{"compound": "hydroxylated m-HfO2(-111) with terminal and bridging OH coverages of 2.3 and 2.3 nm⁻²", "system": "surface O atom (bonded to 3 Hf, and to Hf of the adsorbate; 1.2 Å below the adsorbate-free surface's top heavy atom) beside the adsorbed product of the step O-Hf(C5H5)(NMe2)2* + H2O → O-Hf(C5H5)(NMe2)(OH)* + HNMe2 (earlier: HfCp(NMe2)3 binds at O-H and loses NMe2 as HNMe2), adsorbate coverage of 0.76 per nm²", "method": "r2SCAN+rVV10", "remark": "the product may have lower forms", "shortest O–Hf bond [Å]": 2.18, "longest O-Hf bond distance [Å]": 2.29, "d(O–Hf_ads) [Å]": 2.17}